Calculated properties

Formula, Symmetry, Theory, Excess enthalpy over a mechanical mixture of P4/mmm Ti2CoAl3 and P4/mmm Ti2CoGa3 [meV/atom], Poisson's ratio (Hill), Longitudinal sound speed in the polycrystalline material [km s⁻¹], Transverse elastic wave velocity in the polycrystal [km s⁻¹], θD^el [K]
Ti4Co2Al5Ga, "I4/mmm, no. 139", GGA-PBEsol, -21.85, 0.243, 7.074, 4.124, 563.2
Ti4Co2AlGa5, "I4mm, no. 107", GGA-PBEsol, -11.96, 0.267, 6.044, 3.407, 468.8